Task: estimate the one-shot HSE06 on r2SCAN+rVV10 orbitals and geometries result for a slab model of the tetragonal Hf$_{0.5}$Zr$_{0.5}$O$_{2}$ (001) surface (P42/nmc, free-standing, 2 cation layers) (Miller indices refer to a 3.6 × 3.6 × 5.2 Å cell, alternating Hf and Zr planes, clean surfaces, symmetry-constrained) (remark: not checked against measurements; keeps its phase only while its symmetry is held).
Answer: specific surface energy (mean of both faces) 1.2 J/m² and ΔE vs. bulk monoclinic (P21/c) 1069.0 meV per cation

Q: What does DFT-r2SCAN give for an In atom (with a share of the trapped electrons; neighbours O at 2.14, 2.17, 2.19, 2.21 and 2.24 Å; nearest metal Ga at 2.74 Å; 4.63 Å from the defect) at interstitial H (charge -1; as a hydroxyl; nearest metals Ga at 2.5 Å, Ga at 2.7 Å, In at 2.8 Å, Ga at 3.2 Å and Zn at 3.2 Å) in amorphous InGaZnO4 (remark: not checked against measurements; a learned potential made the glass; it may ionize in a larger cell; metals trap two of the electrons, and in HSE06 such forms are almost never as stable as charge +1; includes a lasting rearrangement of the glass; without the cell's charged background, about 0.2 eV higher per unit of positive charge; with the core hole its sign may differ)?
A: The initial-state ΔBE(In 1s) vs. the In mean in the defect-free film is -0.02 eV and the ΔE$_{B}$(In 1s, initial state) with respect to the same site in the defect-free cell is 0.30 eV.

Task: estimate the PBE0-D3(BJ) on r2SCAN+rVV10 geometries result for the reaction Si-O + HF → Si-F + H-O of one molecule with one Si-O bond in densified a-SiO$_{2}$ (local geometry of one site selected for a low transition state: Si–O 1.65 Å, Si–O–Si 123°, 4 O nearest neighbours at the attacked Si, 2 Si at the leaving O) (remark: not checked against measurements; the glass is a bond-switching model).
Answer: energy of the unreacted molecule adjacent to the bond vs. the isolated molecule and guest-free glass -0.19 eV

Q: What does DFT-r2SCAN give for an O vacancy holding one H (charge 0; as H on metal; the missing O was bonded to 3 In; nearest metals In at 1.7 Å, Zn at 2.4 Å, In at 2.5 Å, Zn at 2.5 Å and Zn at 3.2 Å) in amorphous oxide of In and Zn in the atomic ratio 2:1 (remark: not checked against measurements; a learned potential made the glass; the structure isn't a minimum in HSE06; it may ionize in a larger cell; this form is never the stable one in HSE06)?
A: The standard deviation σ of the entire In, Ga and H hyperfine pattern in ESR is 346.0 mT, the overall ESR hyperfine broadening from In, Ga and H nuclei (standard deviation σ, single dominant nucleus excluded) is 16.2 mT and the spin participation number divided by the number of atoms in the cell (N ≈ 170) is 0.040.

Q: What does LAK + Boltzmann transport with a constant relaxation time give for C14 LaOs$_{2}$ (DFT-r2SCAN optimised crystal structure) (remark: the same calculation in r2SCAN missed its lab check on Hall coefficients for a constant mean free path; a component's sign depends on the scattering that is assumed)?
A: The ordinary Hall coefficient R$_{0}$ at 295 K in a weak field parallel to a (negative for electron-like carriers) is 2.01 ×10⁻¹⁰ m³/C, the low-field ordinary Hall coefficient R$_{H}$ at 295 K for B ∥ c is -3.22 ×10⁻¹⁰ m³/C and the ordinary Hall coefficient R$_{0}$ in the weak-field limit at 295 K, averaged over directions (negative for electron-like carriers) is 0.265 ×10⁻¹⁰ m³/C.

Q: What does DFT-HSE06 give for chlorine incorporated in place of oxygen in an amorphous oxide of In, Ga and Zn in the atomic ratio 2:2:1 (O position, pre-defect bond distances (Å): 1.93 (Ga), 2.09 (In), 2.15 (Zn), 2.15 (In), E$_{C}$ − E$_{F}$ = 0, ref. ½Cl$_{2}$ and ½O$_{2}$) (remark: a learned potential made the glass; not checked against measurements; one site in one model)?
A: The energy of formation for charge state +1 is 2.62 eV.

Q: What does DFT-r2SCAN give for an O atom (bonded to 2 In and 1 Zn; 2.83 Å from the defect) at interstitial H (charge -1; as H on metal; nearest metals In at 1.8 Å, In at 2.1 Å, Ga at 2.9 Å, In at 3.0 Å and Ga at 3.4 Å) in amorphous In-Ga-Zn oxide (In:Ga:Zn = 2:3:1) (remark: not checked against measurements; a learned potential made the glass; usually not the lowest form at this charge; without the cell's charged background, about 0.2 eV higher per unit of positive charge; with the core hole its sign may differ)?
A: The initial-state ΔBE(O 1s) vs. the O mean in the defect-free film is -0.54 eV and the ΔE$_{B}$(O 1s, initial state) with respect to the same site in the defect-free cell is -0.11 eV.

Q: What does r2SCAN+rVV10 give for Na$_\text{i}$ in 2H-WSe$_{2}$ (P6$_{3}$/mmc)?
A: The nearest-neighbour distance d$_{NN}$ of Na (neighbour: Se), charge +1 is 2.65 Å.

Task: estimate the r2SCAN+rVV10 result for the etch reaction 1/2 Cr2O3(s) + 3 Hacac(g) → Cr(acac)3(g) + 1.5 H2O(g) of Cr$_{2}$O$_{3}$(s) (R-3c).
Answer: overall energy of reaction per atom etched -0.36 eV

Task: estimate the DFT-HSE06 result for interstitial H near the interface between nitrided SiO$_{2}$ and the polar faces of 4H-SiC (1.1 Å inside amorphous SiO$_{2}$ from interface 1 between nitrided SiO$_{2}$ and the (0001) Si face of 4H-SiC, coordinated by 1 C (q = +2) or 1 Si (q = -1)) (remark: one site in one model).
Answer: net spin polarization N↑ − N↓ in charge state -1 0.00 μ_B, length of the shortest bond formed by the H atom, with Si, charge state -1 1.48 Å and IAO charge of the H atom, charge state -1 -0.11 e

Task: estimate the RPBE result for Si at the coincidence interface of Mo(110) with Si-terminated 3C-SiC(111) (one solute atom per 0.84 nm², matched at 6:5 surface cells, rotated by 19.5°, SiC strained by 2.3% and 0.2%) (remark: the same calculation in r2SCAN missed its lab check; an idealized interface, with no sites tried inside the SiC).
Answer: effect of solute on work of separation, per solute atom, Rice-Wang (positive = cohesion-enhancing, negative = embrittling), Mo-side fracture surface carrying the solute -1.00 eV

Q: What does rev-vdW-DF2 give for the dissociation step *CH$_{3}$C(C)O → *CH$_{3}$CO + *C on the (111) facet of Ni?
A: The length of the breaking C-C bond at the TS is 2.06 Å, the imaginary frequency of the transition state (magnitude, rigid slab) is 254 1/cm, the total net Bader charge of the adsorbed species in the TS geometry is -0.69 e and the ZPE difference between transition state and initial state is -0.06 eV.

Task: estimate the DFT-HSE06 result for C on As's site next to a vacancy of As in zinc-blende AlAs (F-43m) (in its lowest form at each charge) (remark: the pair may not be bound; not checked against measurements).
Answer: lowest principal value of the elastic dipole tensor for q = -2, E$_{F}$ = E$_{VBM}$ (positive = expansive) -29.5 eV, elastic dipole P$_{mid}$ (intermediate eigenvalue, positive for outward expansion of the crystal), charge -2, E$_{F}$ = VBM -28.0 eV and largest principal value of the elastic dipole tensor in charge state -2 with the Fermi level at the VBM (positive for lattice expansion) -14.4 eV

Q: What does DFT-r2SCAN give for an O atom (bonded to 1 In, 1 Ga and 2 Zn; 3.29 Å from the defect) at an O vacancy (charge 0; the missing O was bonded to 3 In and 1 Zn; nearest metals Zn at 1.8 Å, In at 2.1 Å, In at 2.6 Å, In at 2.7 Å and Ga at 3.1 Å) in amorphous oxide with a metal composition of In:Ga:Zn = 4:2:3 (remark: such values missed their lab check; a learned potential made the glass)?
A: The C_Q(¹⁷O) is -3.99 MHz and the EFG asymmetry parameter η is 0.79.

Q: What does optB88-vdW//rev-vdW-DF2 give for the reaction Al(N(CH3)2)2Cl* → Al(N(CH3)2)2* + Cl* on Al/Ni-terminated NiAl(110) (remark: the same calculation in rev-vdW-DF2 missed its lab check; the saddle has no imaginary mode on a rigid slab)?
A: The barrier height from the adsorbed reactant to the transition state is 0.90 eV and the apparent activation barrier, referenced to the gas-phase reactant is -1.88 eV.

Task: estimate the scalar-relativistic CCSD(T) result for a free pair of neutral argon and selenium atoms (lowest electronic state found, relative to the separated-atom limit) (remark: not checked against measurements).
Answer: E$_{int}$ at R = 0.4 Å 2215.2 eV, E$_{int}$ at R = 0.45 Å 1632.3 eV, E$_{int}$ at R = 0.5 Å 1187.3 eV, E$_{int}$ at R = 0.6 Å 657.1 eV, E$_{int}$ at R = 0.7 Å 399.4 eV and E$_{int}$ at R = 0.8 Å 259.6 eV

Task: estimate the r2SCAN+rVV10//rev-vdW-DF2 result for AlH3(N(CH3)3) adsorbed on Mo(110) precovered with 5.3 Br per nm² (lateral cell area: 1.12 nm²) (remark: the same calculation in rev-vdW-DF2 missed its lab check on clean surfaces; the layer rearranges into a higher form than its reference, and a lower one may exist; it may split as it lands).
Answer: adsorption energy ΔE$_{ads}$ (exothermic negative) -3.27 eV

Q: What does rev-vdW-DF2 give for the band of the rock of NH2 bonded to Al (the 3rd highest in wavenumber of 3 such; 2 modes per cell) on AlN(0001) with a full mixed monolayer on the first-layer Al atoms (75% NH$_{2}$, 25% NH$_{3}$) (A$_{cell}$ = 1.0 nm²) (remark: not checked against measurements; the slab has an unscreened polarization field)?
A: The out-of-plane IR intensity per cell is 2.8 km/mol.

Q: What does DFT-r2SCAN give for an O atom (bonded to 3 In and 1 Zn; 3.81 Å from the defect) at interstitial H (charge +1; as a hydroxyl; nearest metals In at 2.4 Å, In at 2.5 Å, In at 2.6 Å, In at 2.8 Å and In at 3.3 Å) in amorphous oxide of In and Zn in the atomic ratio 5:1 (remark: such values missed their lab check; a learned potential made the glass)?
A: The C_Q(¹⁷O) is -1.20 MHz and the EFG asymmetry parameter η is 0.84.

Q: What does HSE06 on r2SCAN+rVV10 geometries give for the antipolar Pbca phase of Hf$_{0.5}$Zr$_{0.5}$O$_{2}$ with 3.12% of the cations replaced by Al, another 3.12% by Y and 1.56% of the O atoms removed for charge compensation (stress-free, Hf$_{15}$Zr$_{15}$AlYO$_{63}$ SQS supercell, one configuration) (remark: not checked against measurements)?
A: The energy relative to the polar orthorhombic Pca2_1 phase is -6.8 meV per formula unit.

Q: What does transition-state theory on optB88-vdW//r2SCAN+rVV10 give for tetrakis(dimethylamido)molybdenum adsorbed on Si(100)-(2×1):H with one H per dimer atom (slab cell with a surface area of 1.18 nm²) (remark: not checked against measurements; an electron probably moves on adsorption)?
A: The Arrhenius desorption activation energy of the intact molecule at 250 °C is 0.81 eV, the log10 of the rate constant for non-dissociative desorption in s⁻¹ at 150 °C is 8.6, the log10 of the rate constant for non-dissociative desorption in s⁻¹ at 250 °C is 10.5, the log10 of the rate constant for non-dissociative desorption in s⁻¹ at 350 °C is 11.7 and the log10 of the rate constant for non-dissociative desorption in s⁻¹ at 450 °C is 12.6.

Task: estimate the DFT-r2SCAN result for Lu-doped ZnO (P63mc, 6.25% of Zn sites substituted, 2.6×10²¹ cm⁻³) (regularly spaced neutral dopants, constrained to the pristine r2SCAN cell, no SO coupling) (remark: not checked against measurements).
Answer: electron–dopant coupling strength (RMS matrix element × cell volume, Δk = 0.60 Å⁻¹, 1.05 eV from the CB edge) 20 eV Å³

Q: What does rev-vdW-DF2 give for SiF$_{3}$ on Si-terminated hexagonal MoSi$_{2}$(10-11)?
A: The Bader net charge Q$_{ads}$ is -0.37 e, the Δφ on adsorption at 1.07 nm² per adsorbate is 0.61 eV and the highest harmonic wavenumber of the adsorbate is 845 1/cm.

Q: What does B2GP-PLYP-D3(BJ)//ωB97X-D3(BJ) give for gaseous Si2F6 (name: hexafluorodisilane)?
A: The first vertical ionization energy is 13.00 eV, the adiabatic IE is 11.46 eV and the adiabatic electron affinity is 0.49 eV.